Simulation summary

Task: estimate the PBEsol result for RbCsTl2BrCl3 [Pm].
Answer: lowest q = 0 optical phonon frequency ν_opt (minus sign if imaginary) 21.85 cm⁻¹, direction-averaged optical dielectric constant 3.320 and direction-averaged n(0) 1.822

Q: What does r2SCAN give for Ag4O3 [I4_1/amd]?
A: The lowest q = 0 optical phonon frequency ν_opt (minus sign if imaginary) is -85.19 cm⁻¹.

Q: What does r2SCAN give for TiPt5P [P4/mmm] (+1.5% shear strain between [110] and [001])?
A: The lowest q = 0 optical phonon frequency ν_opt (minus sign if imaginary) is 69.31 cm⁻¹.

Q: What does PBEsol give for AlB2-type ScB2 [P6/mmm]?
A: The lowest q = 0 optical phonon frequency ν_opt (minus sign if imaginary) is 427.6 cm⁻¹.

Q: What does PET-MAD-S 1.6+D3(BJ) (machine-learned potential) give for LaHBr2 [R3m]?
A: The lowest q = 0 optical phonon frequency ν_opt (minus sign if imaginary) is 90.73 cm⁻¹.

Task: estimate the r2SCAN result for V3B4 [Immm] (+1% uniaxial strain along [100]).
Answer: lowest q = 0 optical phonon frequency ν_opt (minus sign if imaginary) 247.6 cm⁻¹

Task: estimate the r2SCAN result for In2Ga3NAs4 [R3m] (+1% biaxial strain in the (0001) plane).
Answer: lowest q = 0 optical phonon frequency ν_opt (minus sign if imaginary) 37.18 cm⁻¹

Q: What does MACE-MPA-0 (machine-learned potential) give for Sc3Te2Se [P-3m1] (-4.5% uniaxial strain along [0001], other dimensions held)?
A: The lowest q = 0 optical phonon frequency ν_opt (minus sign if imaginary) is 92.42 cm⁻¹.

Q: What does PBEsol give for ZnAlBO4 [I-4] (-1.6% biaxial strain in the (001) plane)?
A: The lowest q = 0 optical phonon frequency ν_opt (minus sign if imaginary) is 185.4 cm⁻¹, the direction-averaged optical dielectric constant is 3.171, the direction-averaged n(0) is 1.781 and the birefringence Δn (ne − no) is 0.003.

Task: estimate the rVV10 result for PtTe5 [Cmmm] (at 3 GPa).
Answer: lowest q = 0 optical phonon frequency ν_opt (minus sign if imaginary) 18.21 cm⁻¹

Q: What does r2SCAN give for CaHfGeO5 [C2/c] (+2% biaxial strain in the (001) plane)?
A: The lowest q = 0 optical phonon frequency ν_opt (minus sign if imaginary) is 41.70 cm⁻¹, the direction-averaged optical dielectric constant is 3.513 and the direction-averaged n(0) is 1.874.

Q: What does r2SCAN give for GeSi2 [P2/m]?
A: The lowest q = 0 optical phonon frequency ν_opt (minus sign if imaginary) is 78.59 cm⁻¹, the lattice thermal conductivity (κxx + κyy + κzz)/3 at 300 K is 51.42 W/(m K) and the average κL at 300 K (isotopically pure) is 57.99 W/(m K).

Q: What does PBEsol give for AgTlSe2 [R-3m]?
A: The lowest q = 0 optical phonon frequency ν_opt (minus sign if imaginary) is 62.20 cm⁻¹.

Task: estimate the PET-OMat-S (machine-learned potential) result for CsAuC2 [P4/mmm].
Answer: lowest q = 0 optical phonon frequency ν_opt (minus sign if imaginary) -27.88 cm⁻¹

Task: estimate the PBEsol result for HfZr2Co3Zn3In3 [Imm2] (+1.5% biaxial strain in the (001) plane, other dimensions held).
Answer: lowest q = 0 optical phonon frequency ν_opt (minus sign if imaginary) 40.36 cm⁻¹

Task: estimate the PBEsol result for ordered In0.5Al0.5N [Pmn2_1].
Answer: lowest q = 0 optical phonon frequency ν_opt (minus sign if imaginary) 101.3 cm⁻¹, lattice thermal conductivity (κxx + κyy + κzz)/3 at 300 K 63.58 W/(m K) and average κL at 300 K (isotopically pure) 63.97 W/(m K)